DFT results

At the r²SCAN+SOC level, Ta3NbPt8 in Immm shows a DOS within ~0.4 eV of E_F of 0.391 states/eV per atom.
At the DFT-PBEsol level, Mn₂NiPd₉Ga₂ in #8 (distant pair) shows a DOS within ~0.4 eV of E_F of 0.885 states/eV per atom, a spin polarisation near the Fermi level of 7.26 %, a total spin moment per cell of 16.17 μ_B and a largest single-site spin moment (m_max) of 3.786 μ_B.
According to DFT-PBEsol, Ba₂CoNiGa₄ in #2 has a DOS within ~0.4 eV of E_F of 0.673 states/eV per atom and an enthalpy of mixing ΔH_mix from the Cmcm end members BaNiGa₂ and BaCoGa₂ of -0.616 meV atom⁻¹.
At the v2-sregTM level, Sb substituting for Pd in TiPdGe in P-62m (11.1% Sb) shows a DOS within ~0.4 eV of E_F of 0.684 states/eV per atom.
At the DFT-HSE06 level, neutral Baᵢ in BaMg₈Al₄ in #139 (52-atom supercell) shows a DOS within ~0.4 eV of E_F of 0.361 states/eV per atom.
According to HISS, Hf₆HgBiPb in #174 has a DOS within ~0.4 eV of E_F of 0.440 states/eV per atom.
According to DFT-r2SCAN, Ge_As (site 4 of 4) in ordered Ga₂.₅Al₀.₅NAs₂ in #8 (1/12 substitution) has a DOS within ~0.4 eV of E_F of 0.098 states/eV per atom.
According to DFT-PBEsol, Sn substituting for Ge in Mn2FeGeN in I4/mcm (1 in 8) (remark: doubtful) has a DOS within ~0.4 eV of E_F of 0.955 states/eV per atom, a spin polarisation near the Fermi level of -7.55 %, a total spin moment per cell of 4.265 μ_B and a largest single-site spin moment (m_max) of 1.085 μ_B.
According to r²SCAN+SOC, neutral V_Mo in Mo₂RhPt in #123 (32-atom supercell) has a DOS within ~0.4 eV of E_F of 0.705 states/eV per atom.
According to DFT-HSE06, neutral Mo_Ti in Ti₂MoAu in #123 (32-atom supercell) has a DOS within ~0.4 eV of E_F of 0.617 states/eV per atom.
According to OFR2, Br substituting for B (3-fold site) in Ti3B4 in Immm (12.5% Br) has a DOS within ~0.4 eV of E_F of 0.319 states/eV per atom.
According to DFT (LDA), neutral V_Ga (site 1 of 3) in ZrCu₆Ga₆ in #12 (26-atom supercell) has a DOS within ~0.4 eV of E_F of 0.352 states/eV per atom.